O vacancy with added 2 H near the interface of amorphous Al2O3 on SnO(001), 2.7 Å deep in SnO, measured from interface 1; r2SCAN+rVV10 (remark: one site in one model; shallow levels aren't counted; the passivant doesn't stay bonded at the defect; includes a wider rearrangement of the stack); defect charge q stable over the whole SnO bandgap 4 e